r²SCAN run on low-density amorphous structure of InGaZnO4 at 4.75 grams per cubic centimetre, Ga atom (bonded to 4 O; 3.31 Å from the defect) at an O vacancy (charge +2; the missing O was bonded to 1 In, 1 Ga and 1 Zn; nearest metals Zn at 2.0 Å, In at 2.3 Å, Ga at 2.9 Å, Zn at 3.2 Å and Ga at 3.3 Å) (remark: not checked against measurements; a learned potential made the glass; without the cell's charged background, about 0.2 eV higher per unit of positive charge; with the core hole its sign may differ) finished: initial-state Ga 1s binding-energy shift (relative to its element's mean in the defect-free film) = 0.82 eV, initial-state Ga 1s binding-energy shift (relative to the same atom without the defect) = 0.24 eV